According to TASK on r2SCAN geometries, diamond (Fd-3m) with In on 1.56% of the C sites (2.8×10²¹ cm⁻³) (periodic array of neutral dopants, at the undoped r2SCAN lattice, no spin-orbit coupling) (remark: not checked against measurements; its carriers are neither clearly free nor bound; the valence band edge is ill-defined) has a calculated mean energy of the lowest minority-spin impurity band in the gap (above the valence band edge) of 0.34 eV, a calculated bottom of the lowest minority-spin impurity band in the gap (above the valence band edge) of 0.04 eV, a calculated top of the lowest minority-spin impurity band in the gap (above the valence band edge) of 1.23 eV, a filling of the lowest minority-spin impurity band in the gap of 97 %, a share on In of the lowest minority-spin impurity band in the gap of 27 % and a share on In's neighbors of the lowest minority-spin impurity band in the gap of 37 %.
At the LAK on r2SCAN geometries level, Tl-doped 3C-SiC (F-43m, 7.6×10²⁰ cm⁻³, 1.56% of C sites substituted) (periodic neutral impurities, r2SCAN lattice of the undoped host, spin-orbit coupling neglected) (remark: not checked against measurements) shows a calculated mean energy of the lowest minority-spin impurity band in the gap (above the valence band edge) of 1.68 eV, a calculated bottom of the lowest minority-spin impurity band in the gap (above the valence band edge) of 1.54 eV, a calculated top of the lowest minority-spin impurity band in the gap (above the valence band edge) of 1.97 eV, a filling of the lowest minority-spin impurity band in the gap of 99 %, a share on Tl of the lowest minority-spin impurity band in the gap of 30 % and a share on Tl's neighbors of the lowest minority-spin impurity band in the gap of 27 %.